Computed values

rock-salt silver monofluoride / PBEsol with ACBN0's U's / ⟨U_p⟩ (ACBN0, most electronegative anion): 3.8 eV